Computed values

- orthorhombic Al<sub>3</sub>GaN<sub>3</sub>P (#38), at p = 3 GPa: HSE06 calculated minimum direct band gap 0.387 eV
- tetragonal Na<sub>2</sub>GeMoN<sub>4</sub> (#82), [001] axis strained uniaxially by -0.8%: HSE06 calculated minimum direct band gap 3.089 eV
- rhombohedral LaRbSTe (#160): HSE06 calculated minimum direct band gap 2.935 eV
- orthorhombic AgHSe (#39): HSE06+D3(BJ) (remark: doubtful: it relaxed to a cell whose proportions differ from the given one's by over 8%) calculated minimum direct band gap 2.480 eV
- tetragonal Au<sub>2</sub>Sc<sub>2</sub>Sr<sub>3</sub>O<sub>5</sub>Se<sub>2</sub> (#139): HSE06 calculated minimum direct band gap 1.437 eV
- hexagonal ScInO<sub>3</sub> (#194): HSE06 calculated minimum direct band gap 3.946 eV
- orthorhombic Al<sub>3</sub>NP<sub>2</sub> (#44): PBEsol+D3 calculated minimum direct band gap 0.210 eV
- In2Al3GaAs4P2 (Cm), at 1 GPa: DD-RSH-CAM calculated minimum direct band gap 1.556 eV
- rhombohedral In<sub>2</sub>LaCsBr<sub>6</sub> (#146): HSE06 calculated minimum direct band gap 4.027 eV
- Sr3SeO6 (R-3): r2SCAN0 calculated minimum direct band gap 6.011 eV
- tetragonal BeSr<sub>3</sub>N<sub>2</sub>O (#123): HSE06 calculated minimum direct band gap 2.118 eV, harmonic mean of the directional hole effective masses 0.710 m0, Voigt–Reuss–Hill shear modulus 35.20 GPa, polycrystalline Young's modulus (Hill) 92.25 GPa, C11 151.8 GPa, C12 38.05 GPa
- Mg2Zn3O5 (I4/mmm): PBEsol calculated minimum direct band gap 2.760 eV [experiment: Zn0.6Mg0.4O (alloy, wurtzite, P63mc): optical gap = 4.35 eV (film, 298 K, direct-gap plot, excitonic edge, barrier layer, optical transmittance)]
- cubic LuBa<sub>2</sub>AsO<sub>6</sub> (#225): DD-r2SCANH calculated minimum direct band gap 5.835 eV
- CdHg3Zn2Se6 (P3m1), on the lattice of CdHg3Zn2S6: r2SCANh calculated minimum direct band gap 0.915 eV
- cubic NbCuF<sub>6</sub> (#225): PBE0 calculated minimum direct band gap 3.082 eV
- Mg2PbSnS4 (P2/m): LDA calculated minimum direct band gap 0.828 eV
- KCaYF6 (P-6): HISS calculated minimum direct band gap 10.95 eV, harmonic mean of the directional hole effective masses 5.182 m0, Voigt–Reuss–Hill shear modulus 39.79 GPa, polycrystalline Young's modulus (Hill) 102.2 GPa, isotropic Poisson ratio (VRH) 0.284, v<sub>L</sub> (polycrystal) 5.792 km s⁻¹
- TiPtSi (F-43m), +1% biaxial strain in the (001) plane, other dimensions held: WC calculated minimum direct band gap 1.669 eV
- orthorhombic Al<sub>3</sub>GaInP<sub>5</sub> (#44): PBEsol calculated minimum direct band gap 1.439 eV
- orthorhombic PbHf<sub>2</sub>SiO<sub>8</sub> (#35): DD-r2SCANH calculated minimum direct band gap 3.687 eV
- monoclinic Al<sub>3</sub>InP<sub>2</sub>Sb<sub>2</sub> (#8), at the lattice parameters of GaAl<sub>3</sub>P<sub>2</sub>Sb<sub>2</sub>: HSE06 calculated minimum direct band gap 1.709 eV
- KLaTi2O6 (Imm2), on the lattice of KLaSn2O6: HSE06 calculated minimum direct band gap 4.018 eV
- rhombohedral HfIn<sub>3</sub>Sc<sub>3</sub>Se<sub>8</sub> (#166): optB88-vdW (remark: doubtful: the gap is so narrow that the bands may be crossed or inverted) calculated minimum direct band gap 0.062 eV
- trigonal SnCdTeO<sub>6</sub> (#149): r2SCAN+rVV10 calculated minimum direct band gap 2.595 eV